r2SCAN run on ordered W0.5Mo0.5S0.5Te1.5 in P3m1, #156, vanadium at the molybdenum position, 1-in-4 replacement (remark: doubtful: it includes the strain energy of another functional's geometry) finished: energy of substitution = 0.1 eV
PBEsol run on ordered Hf0.5Zr0.5 in P-6m2, #187, scandium at the hafnium position, 1-in-18 replacement finished: energy of substitution = -0.1 eV
r²SCAN+D3(BJ)+SOC run on AgSn2 in Fm-3m, Al substituting for Sn, 1 in 16 (remark: doubtful: it includes the strain energy of another functional's geometry) finished: energy of substitution = 0.1 eV
r2SCAN run on ordered Ge0.5SiSn0.5C in I-4m2, #119, bismuth at the germanium position, 1-in-5 replacement finished: energy of substitution = 2.5 eV
MACE-MPA-0 (machine-learned potential) run on Fe6 Pd1 Pt1 in P4/mmm, #123, nickel at the iron position (site 2 of 2), 1-in-24 replacement finished: energy of substitution = -0.3 eV
PET-MAD-S 1.6 (machine-learned potential) run on Sn4As3 in R-3m, Sb substituting for As (site 1 of 2), 1 in 12 finished: energy of substitution = 0.3 eV
LAK run on ordered Si0.5Ge0.25Sn0.25 in R3m, #160, antimony at the tin position, 1-in-7 replacement (remark: doubtful: it includes the strain energy of another functional's geometry) finished: energy of substitution = 0.7 eV
PBE run on NbSiC2 in R3m, Al substituting for Si, 1 in 7 (remark: doubtful: it includes the strain energy of another functional's geometry) finished: energy of substitution = -0.4 eV